{"formula": "tetragonal ScN", "sg": "I4/mmm", "case": "N-site Si (Si_N), under -3% of biaxial strain in the (001) plane, 1 in 16", "xc": "DFT (LDA)", "remark": "doubtful", "total magnetic moment per cell [μ_B]": 0.000, "maximum spin magnetic moment on a single atom [μ_B]": 0.000}
{"formula": "MnBi", "sg": "P63/mmc", "case": "(11-20) surface, 8.4 Å film", "xc": "DFT (PBEsol)", "mean density of states in a window of roughly ±0.2 eV centred on EF [states/eV per atom]": 0.541, "spin polarisation near the Fermi level [%]": -8.46, "maximum spin magnetic moment on a single atom [μ_B]": 3.738}